{"formula": "In7N2P5", "sg": "#119", "xc": "DFT-r2SCAN", "formation energy [eV/atom]": -0.19}